When the reaction CH3* + H* → CH4(g) (recombinative desorption) at two bonded surface atoms (Sc-CH3 and N-H) on otherwise adsorbate-free GaN(10-10) surface (cell cross-section 1.32 nm² parallel to the surface) is calculated with r²SCAN+rVV10 (remark: this method missed its lab check on barriers), the activation energy is 0.96 eV.
When the reaction CNH* → NH* + C* on Si-terminated ZrSi2(021) (axes c < a < b) is calculated with optB88-vdW//rev-vdW-DF2 (remark: not checked against measurements), the ΔE_rxn (species adsorbed separately) is -1.52 eV.
When MoCl5 adsorbed on bare Si(100), with buckled dimers (p(2×2)) (coverage 0.85 per nm², intact) is calculated with HSE06-D3//r²SCAN+rVV10 (remark: the same calculation in r2SCAN+rVV10 missed its lab check; at best metastable, as a reacted form is lower in r2SCAN+rVV10), the adsorption energy (negative if bound) is -5.22 eV.
We ran r²SCAN on Si replacing Al at a mixed edge–screw threading dislocation with an a+c Burgers vector in AlN (aluminum nitride) (P63mc, No. 186) (Burgers vector b = 1/3⟨11-23⟩, ξ ∥ [0001], glide plane (1-100), most stable core structure found, defect spacing of 10.0 Å along the dislocation line) (remark: this method missed its lab check in Si; may not be converged with the cell's size) and found that its defect–dislocation interaction energy, attraction counted as positive, Fermi energy 0.9 eV above the valence band edge is 0.64 eV and its defect–dislocation interaction energy, attraction counted as positive, Fermi energy 3.58 eV above the valence band edge is 1.89 eV.